- Zr2S3Se, sheet: LDA+SOC ionization energy 6.84 eV